Computed values

Ta2MoAl8Ni in P3m1, no. 156 / EAM (force field) / elastic tensor component C44: 29.86 GPa / ν_VRH: 0.366 / longitudinal sound velocity v_l (polycrystalline): 4.922 km/s / aggregate shear-wave velocity V_S: 2.260 km/s / Debye temperature from elastic constants: 298.5 K